formula & space group & case & functional & result \\
\hline
ordered ScSe0.5S0.5 & R-3m & - & PET-OMat-S (machine-learned potential) & G_H 42.94 GPa; E_VRH 110.5 GPa; elastic stiffness coefficient c11 137.5 GPa; elastic stiffness coefficient c12 56.71 GPa; elastic stiffness coefficient c13 63.80 GPa; elastic stiffness coefficient c33 135.6 GPa \\
H4LuY & P4/mmm & 1:1 superlattice & MACE-MPA-0 (machine-learned potential) & G_H 63.80 GPa; E_VRH 156.6 GPa; ν_H 0.227; longitudinal sound velocity v_l (polycrystalline) 5.216 km/s; shear sound speed (polycrystalline) 3.099 km/s; Θ_D (elastic) 457.2 K \\
In2Pd & Fm-3m & - & PET-OMAD-S (machine-learned potential) & G_H 20.22 GPa; E_VRH 56.03 GPa; elastic stiffness coefficient c11 108.3 GPa; elastic stiffness coefficient c12 68.45 GPa; elastic stiffness coefficient c44 20.42 GPa; highest Gamma-point phonon wavenumber of the calculated cell 171.9 cm^-1 \\
Ba3Ca4Sn4Sr & Pm & - & PET-MAD-S 1.6 (machine-learned potential) & G_H 17.63 GPa; E_VRH 44.25 GPa; highest Gamma-point phonon wavenumber of the calculated cell 177.4 cm^-1; ΔE_mix vs. Pnma BaCaSn and Pnma SrCaSn 2.292 meV atom⁻¹; ν_H 0.255; longitudinal sound velocity v_l (polycrystalline) 3.567 km/s \\